Compound, Symmetry, Method, Result
Au2 Ca6 S1, "P21/c, No. 14", DFT (r2SCAN), Ca 3d PDOS at EF (states/eV/Ca atom) 0.54; Au 5d PDOS at EF (states/eV/Au atom) 0.031; S 3p PDOS at EF (states/eV/S atom) 0.068
B4 Ca2 Ni2 Rh3, "Fmmm, No. 69", DFT (r2SCAN), Ca 3d PDOS at EF (states/eV/Ca atom) 0.12; Ni 3d PDOS at EF (states/eV/Ni atom) 0.66; Rh 4d PDOS at EF (states/eV/Rh atom) 0.31; B 2p PDOS at EF (states/eV/B atom) 0.22
O1 Sc3 Zr1, "P4/mmm, No. 123", DFT (r2SCAN), Sc 3d PDOS at EF (states/eV/Sc atom) 1.10; Zr 4d PDOS at EF (states/eV/Zr atom) 1.21; O 2p PDOS at EF (states/eV/O atom) 0.044
TiNbMn, I4mm, DFT (r2SCAN), Ti 3d PDOS at EF (states/eV/Ti atom) 0.89; Nb 4d PDOS at EF (states/eV/Nb atom) 0.69; Mn 3d PDOS at EF (states/eV/Mn atom) 0.70
Al1 Hf1 Ni1 Rh1, "F-43m, No. 216", DFT (r2SCAN), Hf 5d PDOS at EF (states/eV/Hf atom) 0.29; Ni 3d PDOS at EF (states/eV/Ni atom) 0.33; Rh 4d PDOS at EF (states/eV/Rh atom) 0.35; Al 3p PDOS at EF (states/eV/Al atom) 0.17
Ga4 Ir1 Pd1 Sr2, "Amm2, No. 38", DFT (r2SCAN), Sr 4d PDOS at EF (states/eV/Sr atom) 0.40; Ir 5d PDOS at EF (states/eV/Ir atom) 0.56; Pd 4d PDOS at EF (states/eV/Pd atom) 0.16; Ga 4s PDOS at EF (states/eV/Ga atom) 0.052; Ga 4p PDOS at EF (states/eV/Ga atom) 0.44
Mo5 Ti1 V4, "P4/mmm, No. 123", DFT (r2SCAN), Ti 3d PDOS at EF (states/eV/Ti atom) 1.06; V 3d PDOS at EF (states/eV/V atom) 0.75; Mo 4d PDOS at EF (states/eV/Mo atom) 0.69
Mg1 Sn2 Y2, "P4/mbm, No. 127", DFT (r2SCAN), Y 4d PDOS at EF (states/eV/Y atom) 0.52; Sn 5s PDOS at EF (states/eV/Sn atom) 0.004; Sn 5p PDOS at EF (states/eV/Sn atom) 0.15